With ωB97X-D3(BJ), we obtain for gaseous ClF2⁺ (singlet, cation of: chlorine difluoride) a r(Cl-F) (center to ligand) of 1.538 Å and a F–Cl–F angle of 102 °.